First-principles data

Calculations on La2Pt2IBr (C2/m) with vdW-DF3-opt1 yield a mixing enthalpy with respect to P-3m1 LaPtI and P-3m1 LaPtBr of 1.574 meV atom⁻¹. With HSE06+D3(BJ), we obtain for La4Pt4IBr3 (Cm) (remark: doubtful: it includes the strain energy of another functional's geometry) a mixing enthalpy with respect to P-3m1 LaPtI and P-3m1 LaPtBr of 2.940 meV atom⁻¹.